First-principles data

Q: What does r2SCAN meta-GGA give for the (11-20) surface of FeCoNi2 in P-3m1 (3.7 Å film)?
A: The density of states within about 0.2 eV of the Fermi energy is 0.900 states/eV per atom, the spin polarization ratio near the Fermi energy is -67.14 % and the maximum local spin moment is 3.174 μB.

Task: estimate the PBEsol+D3(BJ) result for N substituting for O (site 4 of 4) in Sn3GeO8 in Pmmm (1 in 16) (remark: doubtful: it includes the strain energy of another functional's geometry).
Answer: substitution energy 4.19 eV